CsRbAg<sub>2</sub>I<sub>4</sub> (No. 23)
functional: r2SCAN+rVV10
electrons per atom (filled shells, I 5p): 5.6
band centre from the valence band top (filled shells, I 5p): -1.42 eV